Computed values

According to r2SCAN ΔSCF on r2SCAN+rVV10 geometries, a surface O atom (bonded to H and Zr, and to Zr of the adsorbate; 0.3 Å above the adsorbate-free surface's top heavy atom) beside intact adsorbed Zr(NEtMe)4 on surface-hydroxylated m-ZrO2(-111) (4.5 OH_br/nm²) (coverage 0.75 per nm²) (remark: its lab check passed, but had no case like this; a bond of the surface opens) has an O 1s BE (vs. E_vac of the adsorbate-free surface, one-point calibration to experiment) of 536.30 eV, an EB(O 1s) − EB(substrate O 1s) of 1.64 eV, an initial-state O 1s chemical shift referenced to the substrate signal of 0.77 eV and a screening component of the substrate-referenced oxygen 1s binding-energy shift of 0.87 eV. According to r2SCAN ΔSCF on r2SCAN+rVV10 geometries, a surface O atom (bonded to 4 Mg, and to C of the adsorbate; 0.3 Å above the adsorbate-free surface's top heavy atom) beside intact adsorbed hexafluorobutadiene on pristine MgO (100) facet (coverage 0.71 per nm²) (remark: its lab check passed, but had no case like this; at best metastable, as a reacted form is lower) has an O 1s BE (vs. E_vac of the adsorbate-free surface, one-point calibration to experiment) of 537.11 eV, an EB(O 1s) − EB(substrate O 1s) of 3.24 eV, an initial-state O 1s chemical shift referenced to the substrate signal of 2.78 eV and a screening component of the substrate-referenced oxygen 1s binding-energy shift of 0.46 eV. According to r2SCAN ΔSCF on r2SCAN+rVV10 geometries, a surface O atom (bonded to H and 2 La, and to Al of the adsorbate; donating an H bond to O; 0.1 Å above the adsorbate-free surface's top heavy atom) beside the adsorbed product of the step O-AlMe(OiPr)* + H2O → O-Al(OH)(OiPr)* + CH4 (earlier: AlMe2(OiPr) monomer binds at O-H and loses Me as CH4) on hydroxylated hexagonal La2O3(0001), with 10.0 OH per nm² (coverage 0.83 per nm²) (remark: its lab check passed, but had no case like this; one of several forms of this termination; the surface is metastable, as it has a lower form; the product may have lower forms; a little less sure, as it converged slowly) has an O 1s BE (vs. E_vac of the adsorbate-free surface, one-point calibration to experiment) of 535.30 eV. At the HSE06 ΔSCF on r2SCAN+rVV10 geometries level, a surface O atom (bonded to 3 Hf, and to Mo of the adsorbate; 1.4 Å below the adsorbate-free surface's top heavy atom) beside intact adsorbed MoF6 on hydroxylated m-HfO2(-111) with 2.3 terminal OH, 2.3 bridging OH and 2.3 H2O per nm² (coverage 0.76 per nm²) (remark: its lab check passed, but had no case like this; a bond of the surface opens) shows an O 1s BE (vs. E_vac of the adsorbate-free surface, one-point calibration to experiment) of 536.08 eV and an EB(O 1s) − EB(substrate O 1s) of 1.35 eV. At the LAK ΔSCF on r2SCAN geometries level, an added O atom (bonded to 1 Al at 1.70 Å and 1 Ti at 1.75 Å with an angle of 119°; 1.7 Å into the amorphous Al2O3 from the electrode's outer plane) at interstitial O (1.7 Å into the amorphous Al2O3 from the electrode's outer plane) in a stack of amorphous Al2O3 capacitor with TiN(001) electrodes and 5.2 excess O atoms per nm² (remark: atoms' shifts narrowly missed their lab check; one small model of the interface; the stack has a lower, rebuilt form; includes a wider rearrangement of the stack; atoms move off their sites; the oxide's binding energies are probably too high) shows an O 1s BE (vs. EF, calibrated to one measured line) of 529.71 eV. According to HSE06 ΔSCF on r2SCAN+rVV10 geometries, a surface O atom (bonded to 2 Si, and to Hf of the adsorbate; 1.4 Å below the adsorbate-free surface's top heavy atom) beside intact adsorbed HfCl4 on NH2-functionalized α-cristobalite SiO2(101) (4.9 groups/nm²) (coverage 0.61 per nm²) (remark: its lab check passed, but had no case like this; one of several forms of this termination; the surface is metastable, as it has a lower form) has an O 1s BE (vs. E_vac of the adsorbate-free surface, one-point calibration to experiment) of 537.07 eV and an EB(O 1s) − EB(substrate O 1s) of 0.77 eV. At the r2SCAN ΔSCF on r2SCAN+rVV10 geometries level, a surface O atom (bonded to 2 Al, and to Al of the adsorbate; 0.2 Å above the adsorbate-free surface's top heavy atom) beside intact adsorbed AlCl3 on Al2O3 (amorphous, bare surface) (coverage 0.90 per nm²) (remark: its lab check passed, but had no case like this; one small patch, and a learned potential made the glass; partly dissociated, with a bond stretched by over 18%; a bond of the surface opens) shows an O 1s BE (vs. E_vac of the adsorbate-free surface, one-point calibration to experiment) of 537.22 eV, an EB(O 1s) − EB(substrate O 1s) of 0.35 eV, an initial-state O 1s chemical shift referenced to the substrate signal of 0.23 eV and a screening component of the substrate-referenced oxygen 1s binding-energy shift of 0.12 eV. At the r2SCAN ΔSCF on r2SCAN+rVV10 geometries level, a surface O atom (bonded to H and 2 Ti; 1.1 Å below the adsorbate-free surface's top heavy atom) beside the adsorbed product of the step O-TiCl3* + H2O → O-TiCl2(OH)* + HCl (earlier: TiCl4 binds at O-H and loses Cl as HCl) on TiO2(001) (anatase, hydroxylated, terminal OH at 4.7 nm⁻²) (coverage 0.78 per nm²) (remark: its lab check passed, but had no case like this; the real surface's full reconstruction is left out; the product may have lower forms) shows an O 1s BE (vs. E_vac of the adsorbate-free surface, one-point calibration to experiment) of 537.18 eV, an EB(O 1s) − EB(substrate O 1s) of 1.53 eV, an initial-state O 1s chemical shift referenced to the substrate signal of 0.34 eV and a screening component of the substrate-referenced oxygen 1s binding-energy shift of 1.19 eV.